Simulation summary

Compound, Space group, Theory, Result
HfTi2Ni9, P63/mmc, r2SCAN, net moment 0.0 μB per atom
ScGe, Pnma, PBE, energy of formation -0.8 eV per atom
AgPS₃, No. 12, HSEsol, theoretical band gap 2.3 eV
K₂CoFe₂O₆, No. 21, r2SCAN+U, energy of formation -1.4 eV per atom
MnNbI₆, No. 5, r2SCAN+U+rVV10, density 5.11 g/cm³; energy above competing phases 28 meV/atom
(POCl3)2(Cl2), P-1, PBE+D3, density 1.94 g/cm³
MnNb₄N₅, No. 63, r2SCAN, largest atomic moment 3.37 μB; magnetisation 0.00 T; size of the spin polarisation at Fermi level 0.0 %; lead of parallel spins over the best other order -36 meV per magnetic atom
ordered HfSe₀.₅S₂.₅, No. 6, HSE06+D3, net moment 0.0 μB per atom
TlF, No. 57, PBE, net moment 0.0 μB per atom
InIBr₂, No. 12, HSEsol, volume 35 Å³ per atom
Hf₂TaB₆, No. 191, PBE, shear modulus 226 GPa; Young's modulus 528 GPa
ZrNS, P-3m1, r2SCAN+rVV10, energy of formation -1.5 eV per atom
Bi₂O₂(SeO₃), No. 36, an optimally tuned hybrid with spin-orbit coupling, theoretical band gap 3.8 eV
Rb₂HgF₄, No. 139, r2SCAN, energy of formation -2.4 eV per atom
Ag₂AlSiO₄, No. 1, r2SCAN, volume 14 Å³ per atom
Bi₂HgF₈, No. 12, r2SCAN, volume 14 Å³ per atom